Calculated properties

## AgGaP2S6 (C2)
rev-vdW-DF2 results
E_form: -0.40 eV atom⁻¹

## Sn3AsTe2 (I4/mmm)
r2SCAN results
E_form: -0.14 eV atom⁻¹

## TiSn2S2SeTe3 (P1)
MS-B86bl results
remark: doubtful: it includes the strain energy of another functional's geometry
E_form: -0.41 eV atom⁻¹

## Mn8GaGe3 (Amm2, no. 38)
optPBE-vdW results
remark: doubtful: it includes the strain energy of another functional's geometry
E_form: 0.09 eV atom⁻¹

## La5Ga2 (C2/c, no. 15)
PET-OMAD-S (machine-learned potential) results
E_form: -0.43 eV atom⁻¹

## La3Al2Sn2 (Immm, no. 71)
r2SCAN results
E_form: -0.75 eV atom⁻¹

## Ca2In3 (Fdd2, no. 43)
MACE-MPA-0 (machine-learned potential) results
E_form: -0.42 eV atom⁻¹

## RbLiMoO4 (P6_3, no. 173)
PBEsol results
E_form: -2.18 eV atom⁻¹

## PdNiSn2 (P-3m1, no. 164)
SevenNet-0 (machine-learned potential) results
E_form: -0.40 eV atom⁻¹

## Sr2Cu3S3O2 (Imm2, no. 44)
LDA results
E_form: -1.29 eV atom⁻¹

## Zn2In2S5 (R3m)
r2SCAN+D3(BJ) results
E_form: -0.83 eV atom⁻¹

## Ga4AlN2AsP2 (Pm, no. 6)
PBEsol results
E_form: -0.26 eV atom⁻¹